Compound & Space group & Case & Method & Remark & a_iso(¹¹⁹Sn) [MHz] & A_dip(¹¹⁹Sn) (A∥ = A_iso + 2A_dip) [MHz] \\
\hline
rutile SnO2 & P42/mnm & Al on Sn's site, charge +1, spin 1, about C1 symmetry, nucleus: Sn with 6 O at 2.06 to 2.11 Å, 3.64 Å from the atom with the most spin, mean of 2 alike & HSE06 & the isotropic part lacks core polarization & 12.7 & 0.30 \\